Computed values

r2SCAN, against HSE06's band edges run on AgCO2 (P21/c), Cd on Ag's site finished: donor transition level of the dopant below the conduction-band minimum = 1.35 eV, deepest defect transition level, from the nearer of the VBM and CBM = 1.35 eV, acceptor ionization energy ΔEA from the valence band edge = 2.68 eV
a hydrogen-like model (on r2SCAN's band mass) run on CuGaHfS4 (P4122), Zn on Cu's site (remark: a hydrogen-like estimate) finished: donor transition level of the dopant below the conduction-band minimum = 0.01 eV, deepest defect transition level, from the nearer of the VBM and CBM = 0.01 eV
a hydrogen-like model (on r2SCAN+rVV10's band mass) run on GaGeN3Zn (Cc, no. 9), O_N defect (remark: a hydrogen-like estimate) finished: donor transition level of the dopant below the conduction-band minimum = 0.03 eV, deepest defect transition level, from the nearer of the VBM and CBM = 0.03 eV
a hydrogen-like model (on r2SCAN+rVV10's band mass) run on ordered Cs0.75K0.25Au (P4/mmm, no. 123), Ca_K defect (remark: a hydrogen-like estimate) finished: donor transition level of the dopant below the conduction-band minimum = 0.05 eV, deepest defect transition level, from the nearer of the VBM and CBM = 0.05 eV
a hydrogen-like model (on r2SCAN's band mass) run on Cd4SeS3 (I4/mmm), Cl on S's site (remark: a hydrogen-like estimate) finished: donor transition level of the dopant below the conduction-band minimum = 0.00 eV, deepest defect transition level, from the nearer of the VBM and CBM = 0.00 eV
r2SCAN, against HSE06's band edges run on BaClO3ScSr (P-42_1m, no. 113), Zr_Sc defect finished: donor transition level of the dopant below the conduction-band minimum = 0.62 eV, deepest defect transition level, from the nearer of the VBM and CBM = 0.62 eV
a hydrogen-like model (on r2SCAN's band mass) run on Pb4Mg2Nb3SbO20 (Cm), Mo on Nb's site (remark: a hydrogen-like estimate) finished: donor transition level of the dopant below the conduction-band minimum = 0.01 eV, deepest defect transition level, from the nearer of the VBM and CBM = 0.01 eV
r2SCAN+rVV10, against HSE06's band edges run on Bi2O3 (Fd-3m, no. 227), F_O defect finished: donor transition level of the dopant below the conduction-band minimum = 0.97 eV, acceptor ionization energy ΔEA from the valence band edge = 2.82 eV, deepest defect transition level, from the nearer of the VBM and CBM = 0.97 eV
a hydrogen-like model (on r2SCAN's band mass) run on ordered CdSe0.75S0.25 (P-43m, no. 215), Br_Se defect (remark: a hydrogen-like estimate) finished: donor transition level of the dopant below the conduction-band minimum = 0.02 eV, deepest defect transition level, from the nearer of the VBM and CBM = 0.02 eV
a hydrogen-like model (on r2SCAN's band mass) run on Na2PbS2 (P-3m1, no. 164), Cl_S defect (remark: a hydrogen-like estimate) finished: donor transition level of the dopant below the conduction-band minimum = 0.00 eV, deepest defect transition level, from the nearer of the VBM and CBM = 0.00 eV